orthorhombic NaGe₂N₃ (Cmc2₁) by r2SCAN meta-GGA -> formation energy from the elements -0.33 eV/atom
cubic Gd₂Pb₂O₇ (Fd3̄m) by r2SCAN meta-GGA -> mean atomic volume 14.1 Å3/atom
triclinic Bi₁₅GdTe₁₆Se₁₆ (P1) by r2SCAN+rVV10 -> formation energy from the elements -0.36 eV/atom
tetragonal Al₆TaTi(112) surface (P4/mmm), slab: large by RPBE -> RPBE adsorption energy of H -0.46 eV
tetragonal LiNa₁₄(301) surface (P4₂/mnm) by r2SCAN meta-GGA (remark: perhaps lowered by a distortion) -> surface energy γ 0.25 J m⁻²
tetragonal PbMn₄Ge (P4/nmm) by r2SCAN meta-GGA -> mean atomic volume 17.7 Å3/atom
rhombohedral ZnYAsS(101̄7) surface (R3m) by r2SCAN+rVV10 (remark: may be polar) -> surface energy γ 1.02 J m⁻²
orthorhombic Na₂B₅C₂N₃ (C222₁) by r2SCANh -> formation energy from the elements -0.81 eV/atom
BeSnP2 (I-42d) by HSE06 hybrid DFT -> computed band gap 1.65 eV
rhombohedral Al₂MgO₄ (R3m) by r2SCAN meta-GGA -> theoretical density 3.58 g cm⁻³, signed distance to the hull of all other phases (positive above) 24 meV per atom, cohesive energy 6.12 eV/atom [experiment: Al2MgO4 (Fd-3m): density = 3.57 g/cm³, cohesive energy = 6.101 eV per atom]
trigonal W₃₀TaN₄₈(0001) surface (P3̄1m) by r2SCAN meta-GGA -> surface energy γ 1.80 J m⁻²
tetragonal InPt₄ (P4/m) by r2SCAN meta-GGA -> shear modulus μ 56 GPa, modulus of elasticity in tension 156 GPa